Calculated properties

formula & space group & functional & mean atomic volume [Å^3/atom] \\
\hline
InSc8ZnZr2 & No. 139 & HSE06 & 23 \\